DFT results

Task: estimate the PBEsol on r2SCAN geometries result for W-site Pt in amorphous W₂N (unweighted average over sites) (remark: not checked against measurements; a learned potential made the glass; some hops end in hardly any well; some hops differ from the host atom's; sites were chosen for an easy hop of the host's atom).
Answer: activation energy of the vacancy hop relative to W's own (barrier difference less binding) -0.88 eV